We ran DD-PBE0 on one F atom replacing one O atom in amorphous In-Zn oxide (In:Zn atomic ratio 1:5) (remark: a learned potential made the glass; not checked against measurements; the sites that gave a value needn't be typical) and found that its width (standard deviation) of the distribution over sites of V_O filling energies (from half a molecule of F2, charge going from 0 to +1, EF = E_CBM) is 0.34 eV.